Calculated properties

Compound & Space group & Method & Formation enthalpy [eV atom⁻¹] \\
\hline
TlGa₃Al₂P₆ & #156 & LDA & -0.34 \\